Calculated properties

Formula, Space group, System, Method, Remark, Result
hydroxylated (-111) surface of monoclinic ZrO₂ with 4.5 bridging OH groups per nm², -, "F atom (bonded to Zr of the surface; F-surface Zr 1.99 Å; one of 2 alike) of reacted NF3 (split into NO (with O from the slab, with no bond to the surface) and 3 × F (on Zr)), coverage = 0.75/nm2", HSE06 ΔSCF on r2SCAN+rVV10 geometries, "its lab check passed, but had no case like this; other products may be lower", "F 1s core-level binding energy (CLBE, from the surface's pre-adsorption vacuum level, aligned to one measured peak) 688.49 eV"
MoCl₅* + B* → MoCl₄* + BCl* on Mo(111), -, -, RPBE//rev-vdW-DF2, this method puts whole depositions too far uphill, reaction energy for separately adsorbed reactants and products 0.03 eV
"NH₂/NH-terminated amorphous Si₃N₄ (4.3 NH₂/nm², 4.3 NH/nm²)", -, "reaction N-H* + Hf(MeCp)2Me2 → N-Hf(MeCp)2Me* + CH4 (Hf(MeCp)2Me2 = dimethylbis(methylcyclopentadienyl)hafnium) at a full inhibitor layer of acetic acid (bound by AcOH + NH2* → C2H3O2* + NH3; 4.3 per nm²), less one molecule per cell,, in-plane cell area 1.16 nm², pressure of the gas 10 Pa", transition-state theory on rev-vdW-DF2//r2SCAN+rVV10, not checked against measurements; crowded by its periodic images; its edge-sharing tetrahedra may be unusually reactive; one patch of a glass that a learned potential made; the slab has a lower form; with estimated vibrations, "log₁₀ of the net reaction rate per surface site (s⁻¹) at 150 °C, side reactions ignored -15.2; log₁₀ of the net reaction rate per surface site (s⁻¹) at 250 °C, side reactions ignored -12.8; log₁₀ of the net reaction rate per surface site (s⁻¹) at 350 °C, side reactions ignored -11.2"
gas-phase dissociation GeHMe⁻ → GeMe + H⁻, -, -, ωB97M-V//ωB97X-D3(BJ), not checked against measurements, 0 K dissociation energy 2.83 eV
gas-phase dissociation EtOH → C2H5 + OH, -, parent molecule: ethanol, CCSD(T)//ωB97X-D3(BJ), not checked against measurements, dissociation energy at 0 K 3.96 eV
α-cristobalite SiO2(101) with 4.9 single silanols per nm², -, "reaction O-SiCl3* + H2O → O-SiCl2(OH)* + HCl (co-reactant's ligand exchange; following O-H* + SiCl4 → O-SiCl3* + HCl; the grafted Si is bonded to one O of the surface), 1.63 nm² cell", transition-state theory on HSE06-D3(BJ)//r2SCAN+rVV10, r2SCAN+rVV10 missed its lab check on barriers; a higher saddle may lie on the way, "log10(rate/s⁻¹) per free site from the gas at 1 Torr, 100 °C 0.0; log10(rate/s⁻¹) per free site from the gas at 1 Torr, 200 °C 0.0; log10(rate/s⁻¹) per free site from the gas at 1 Torr, 300 °C 0.1; log10(rate/s⁻¹) per free site from the gas at 1 Torr, 400 °C 0.1; base-10 logarithm of the rate constant (s⁻¹) at 100 °C, with the adsorbed state as the initial state 1.8; base-10 logarithm of the rate constant (s⁻¹) at 200 °C, with the adsorbed state as the initial state 3.7"
"InMe3 adsorbed on Si(111), with one Cl on each top Si atom", -, "coverage 0.87 per nm², reacted: split into InC2H6Cl (with Cl from the surface, unbound) and CH3 (on Si), 1 In-C bond opened", RPBE-D3//r2SCAN+rVV10, not checked against measurements; other products may be lower, "energy of reactive adsorption from the gas phase, negative for exothermic adsorption -1.41 eV"
TS for the homogeneous vapor-phase exchange of ligands that converts TaBr₅ and SiCl₄ into TaBr₄Cl and SiBrCl₃, -, singlet pathway, ωB97X-D3(BJ), -, length of the breaking Ta–Br bond 2.65 Å; Mayer bond order of the breaking Ta–Br bond 0.62; length of the breaking Si–Cl bond 2.30 Å; Mayer bond order of the breaking Si–Cl bond 0.71; Ta-Cl distance (forming bond) 2.54 Å; Mayer bond order (MBO) of the Ta–Cl bond being formed 0.58
the aqueous half-reaction [Cu(OH)(H2O)5]²⁺ + e⁻ ⇌ [Cu(OH)(H2O)5]⁺, -, -, PBE0-D3(BJ)/SMD//B3LYP-D4 with no outer waters and a literature proton hydration energy, "the same calculation in ωB97M-V/SMD missed its lab check; the method's mean absolute error on like measurements is 0.38 V; a ligand is largely a radical, so the oxidation state is only formal", standard reduction potential on the SHE scale 2.43 V
scission of surface-bound CNH into surface-bound NH and a carbon adatom on the Si termination of NiSi₂(111), -, -, harmonic transition-state theory on r2SCAN+rVV10//rev-vdW-DF2, the same calculation in rev-vdW-DF2 missed its lab check on barriers; the surface itself rearranges, log10 of the rate constant of the forward reaction in s⁻¹ at 200 °C -6.9; log10 of the rate constant of the forward reaction in s⁻¹ at 300 °C -3.4; log10 of the rate constant of the forward reaction in s⁻¹ at 400 °C -1.0
Zr₂PdH₂, No. 139, r2SCAN-optimized geometry, r2SCAN + Boltzmann transport with a constant mean free path, not checked against measurements, "transverse Lorentz-force magnetoresistance Δρ/ρ (mean over three axes, B × MFP = 100 T nm) 1.2 %; transverse Lorentz-force magnetoresistance Δρ/ρ (mean over three axes, B × MFP = 1000 T nm) 38 %; longitudinal orbital MR ratio [ρ(B) − ρ(0)]/ρ(0) at Bℓ = 100 T nm, three-axis mean 0.52 %; longitudinal orbital MR ratio [ρ(B) − ρ(0)]/ρ(0) at Bℓ = 1000 T nm, three-axis mean 13 %"
ZnO (P63mc) at a doping level of 1.2×10²¹ cm⁻³ (2.78% substitution of Zn by Y), -, "neutral dopants on a regular lattice, r2SCAN cell of the dopant-free crystal, SOC off", HSE06 on r2SCAN geometries, not checked against measurements, "relative band velocity at E_F (doped/undoped, with the dopant-array band-folding correction) 1.02; fraction of spectral weight remaining in the unfolded band at the Fermi surface (FS) 97 %; Y band character at E_F 1.5 %; band weight on replaced host atom (undoped, at FS) 1.3 %"
gaseous ZrEtCl2, -, name: dichloro(ethyl)zirconium, ωB97M-V without VV10//ωB97X-D3(BJ), not checked against measurements, mean electronic polarisability at zero frequency 14.8 Å3
amorphous In-Zn oxide (In:Zn = 1:1), -, "In atom (bonded to 5 O at 2.08 to 2.18 Å), defect-free, quenched sample 2", LAK on r2SCAN geometries, "such values missed their lab check, which had only other elements; a learned potential made the glass; the sign means little, as η is near 1", ¹¹⁵In C_Q 181 MHz
beta-Ga2O3, C2/m, "Ag on Ga's site, on the Ga site with 6 O neighbours at a mean 2.00 Å, net spin 0 μB at charge +2 and 1 μB at charge +1", DFT (r2SCAN), "one charge would lose its carrier to a band; the host also self-traps holes; such barriers missed their lab check, and real ones can be far lower", "classical hole trapping barrier from configuration-coordinate potential energy curves, defect charge +1 before capture 0.25 eV"
bare Ru(0001) slab, -, "(2,4-dimethylpentadienyl)(ethylcyclopentadienyl)ruthenium adsorbed on a full inhibitor layer of 3-hexyne (bound by hexyne → C6H9* + ½ H2; 3.2 per nm²), less one molecule per cell,, slab cell with a surface area of 1.57 nm²", transition-state theory on optB88-vdW//r2SCAN+rVV10, not checked against measurements; with estimated vibrations, log10 of the rate constant for non-dissociative desorption in s⁻¹ at 150 °C 10.7; log10 of the rate constant for non-dissociative desorption in s⁻¹ at 250 °C 12.3